Calculated properties

When orthorhombic U7Si2As [Aea2] is calculated with r2SCAN (remark: the magnetic order is undecided), the maximum local magnetic moment is 2.54 Bohr magnetons, the μ_0M_s is 0.41 T, the abs((N_↑ − N_↓)/(N_↑ + N_↓)) at E_F is 20 % and the lowest energy among non-FM spin configurations, referenced to FM is 0.0 meV per magnetic atom.
When hexagonal Rb2MnVF6 [P-6m2] is calculated with r²SCAN+U, the maximum local magnetic moment is 4.22 Bohr magnetons, the μ_0M_s is 0.00 T and the lowest energy among non-FM spin configurations, referenced to FM is -36.9 meV per magnetic atom.